gaseous HfCl2(NMe2)2⁺, doublet, cation of: dichlorobis(dimethylamido)hafnium by ωB97X-D3(BJ) -> angle subtended at Hf by two N atoms 94 degrees